Simulation summary

We ran r2SCAN+SOC on the Sc_Zr defect (site 4 of 6) in Zr₁₀IrSb₅ (C2, #5) (1 out of 20) and found that its electronic density of states near the Fermi level (within about 0.4 eV) is 0.744 states/eV per atom. We ran r2SCAN meta-GGA on the Hf_In defect (6-fold site) in Pt₂In₃ (P3̄m1, #164) (1 out of 18) and found that its electronic density of states near the Fermi level (within about 0.4 eV) is 0.257 states/eV per atom. When a sheet of TiSnSe4 (C2/m) (1 layer) is calculated with rVV10 (remark: doubtful: the cells may differ in a second way, such as a distortion that only some of them made, so their differences needn't come from the stated change), the workfunction is 5.86 eV. We ran DFT (PBEsol) on a neutral Sn interstitial in Y4InSnC2 (P-6m2) (32-atom cell) and found that its electronic density of states near the Fermi level (within about 0.4 eV) is 0.438 states/eV per atom. We ran DFT (PBEsol) on Pt₆Ni₅Al (C2/m, #12) (remark: without LO-TO splitting) and found that its highest Γ-point phonon frequency is 320 cm^-1. When PtAu4 (I4/m) is calculated with OFR2 (remark: doubtful: it includes the strain energy of another functional's geometry), the E_form is 0.02 eV per atom. We ran HSE12s on the (100) surface plane of InP (indium phosphide) (P4₂/mnm, #136) (film 10.8 angstroms in thickness) (remark: doubtful: it includes the strain energy of another functional's geometry) and found that its surface energy is 0.46 J/m². When InP (F-43m) is measured, the surface energy is 0.86 J/m² (single crystal, (110) face, indentation bend fracture). When a thin (110)-oriented layer of V₄WRu (thickness ≈ 8 Å, Fe substituted for the outermost Ru) is calculated with HSE06 hybrid DFT, the calculated E_gap is 0.00 eV. When the (010) surface plane of TlF (thallium fluoride) (Pmmn, #59) (film 8.9 angstroms in thickness) is calculated with WC, the E_vac − E_VBM is 5.62 eV. We ran PBEsol+U+SOC on a thin (001)-oriented layer of Ba₂Sr₂Zn (~13 Å thick, indexed on the ordered crystal's axes, outermost Sr replaced by Eu) and found that its electronic density of states near the Fermi level (within about 0.2 eV) is 1.424 states/eV per atom, its maximum spin magnetic moment on a single atom is 6.809 μB and its maximum on-site orbital magnetic moment (absolute value) is 0.015 μB. We ran DFT-LDA on Na₂HSI (P2₁/m, #11) and found that its calculated maximum gap around the Fermi energy is 3.172 eV and its calculated energy gap between occupied and unoccupied states is 3.172 eV. We ran Stillinger-Weber (force field) on Hg2Zn3Cd5S4Se6 (Cm) and found that its vt (polycrystal) is 2.262 km s⁻¹ and its Debye temperature (elastic) is 257.1 K. We ran DFT (PBEsol) on AuAlSeS (Cm) and found that its average high-frequency dielectric constant is 8.437 and its isotropically averaged refractive index n(λ → ∞) is 2.905. When the (110) surface plane of MnCo₅Ga₄ (P4/mmm, #123) (film 6.0 angstroms in thickness) is calculated with DFT (PBEsol), the electronic density of states near the Fermi level (within about 0.2 eV) is 1.104 states/eV per atom, the spin polarization near EF is 15.26 % and the maximum spin magnetic moment on a single atom is 3.163 μB. We ran DFT-LDA on the (100) surface plane of Cd₃Zn₂SeTe₄ (I4̄m2, #119) (film 6.6 angstroms in thickness) (remark: doubtful: it includes the strain energy of another functional's geometry) and found that its surface energy is 0.42 J/m². We ran DFT-LDA on the neutral Al_Co defect in ScCo₄Al₈ (I4/mmm, #139) (cell size N_atoms = 26) and found that its electronic density of states near the Fermi level (within about 0.4 eV) is 0.569 states/eV per atom. We ran HSE12 on the (001) surface plane of BaZnCl₄ (Pbcn, #60) (film 6.8 angstroms in thickness) and found that its calculated E_gap is 6.65 eV. When the neutral v_Hf defect in ordered Hf₀.₅Zr₀.₅V₂ (F4̄3m, #216) (24-atom supercell, referenced to the pure elements) is calculated with optB88-vdW (remark: doubtful: it includes the strain energy of another functional's geometry), the ΔEf is 3.12 eV. When MgRuCo₂C (P4/mmm, #123) is calculated with HSE06 hybrid DFT, the electronic density of states near the Fermi level (within about 0.4 eV) is 0.218 states/eV per atom, the spin polarization near EF is 6.35 % and the maximum spin magnetic moment on a single atom is 1.593 μB. We ran r2SCAN meta-GGA on Ag₂Au₇Cu (Pm, #6) and found that its crystal density is 16.27 g/cm³, its mean nearest-neighbour (NN) spacing is 2.776 Å, its a is 7.118 Å, its b-axis length is 2.909 Å, its lattice parameter c is 8.373 Å and its cell angle beta (conventional cell) is 102.5 °. We ran r2SCAN+SOC on Hf₂Zn₃In (Fmmm, #69) and found that its electronic density of states near the Fermi level (within about 0.4 eV) is 0.436 states/eV per atom. We ran TASK on Zr₈Bi (I4/mmm, #139) and found that its electronic density of states near the Fermi level (within about 0.4 eV) is 0.979 states/eV per atom. When the (100) surface of Rb2CuAuCl6 (I4/mmm) (10.5 Å film) is calculated with DFT (PBEsol), the surface energy is 0.14 J/m². When the (110) surface plane of Y₃Sc₇ (C2/m, #12) (film 9.0 angstroms in thickness) is calculated with r2SCAN+D3(BJ)-ATM, the electronic density of states near the Fermi level (within about 0.2 eV) is 2.027 states/eV per atom.